Simulation summary

When Y2CuFeO5 in Pnma is calculated with r2SCAN+U, the mass density is 5.06 g/cm^3 and the E_compound − E_competing phases is 27 meV atom⁻¹. When NiCo3S4 in C2/m is calculated with r2SCAN+rVV10, the mass density is 5.47 g/cm^3, the E_compound − E_competing phases is 12 meV atom⁻¹, the atomisation energy per atom is 4.51 eV/atom and the density of states at the Fermi energy is 0.39 per eV per atom. When Al3 Ge2 Sr1 in C2/m is calculated with r²SCAN, the mass density is 3.91 g/cm^3, the E_compound − E_competing phases is 42 meV atom⁻¹, the atomisation energy per atom is 3.75 eV/atom and the density of states at the Fermi energy is 0.14 per eV per atom. When O8 Ti3 Zn2 in P2₁/c is calculated with r²SCAN, the mass density is 3.89 g/cm^3, the E_compound − E_competing phases is 114 meV atom⁻¹ and the atomisation energy per atom is 5.76 eV/atom. In experiments on ZnTi1.5O4 (alloy, spinel, Fd-3m), the density is 4.52 g/cm³ (X-ray density). When La2 O5 Sr2 in P2₁/m is calculated with r²SCAN, the mass density is 5.83 g/cm^3, the E_compound − E_competing phases is 38 meV atom⁻¹ and the atomisation energy per atom is 6.18 eV/atom. When Mn2 V5 Zn3 in Pmma is calculated with r²SCAN, the mass density is 6.85 g/cm^3, the E_compound − E_competing phases is 31 meV atom⁻¹ and the density of states at the Fermi energy is 0.53 per eV per atom. When Ag2 S4 Si1 Zn1 in Pc is calculated with r2SCAN+rVV10, the mass density is 4.42 g/cm^3, the E_compound − E_competing phases is -12 meV atom⁻¹ and the atomisation energy per atom is 3.75 eV/atom. As measured, it has a density of 4.366 g/cm³ (monoclinic, calculated from X-ray cell). When Au2 In1 La1 O4 in P1̄ (spin polarization neglected) is calculated with r²SCAN, the mass density is 9.55 g/cm^3, the atomisation energy per atom is 4.82 eV/atom and the density of states at the Fermi energy is 0.059 per eV per atom. We ran rev-vdW-DF2 on Sn2Te2S in R-3m and found that its mass density is 6.09 g/cm^3 and its density of states at the Fermi energy is 0.404 per eV per atom. We ran r2SCAN+rVV10 on Bi2 S5 Si1 in P1̄ and found that its mass density is 4.67 g/cm^3 and its atomisation energy per atom is 3.65 eV/atom. When Cr1 Fe1 La1 Mn1 N4 in P1 is calculated with r²SCAN, the mass density is 5.87 g/cm^3, the E_compound − E_competing phases is 80 meV atom⁻¹, the atomisation energy per atom is 5.10 eV/atom and the density of states at the Fermi energy is 0.11 per eV per atom. We ran r²SCAN on Ca2Cu2Te3 in P-1 (no spin) and found that its mass density is 5.17 g/cm^3, its atomisation energy per atom is 3.79 eV/atom and its density of states at the Fermi energy is 0.049 per eV per atom.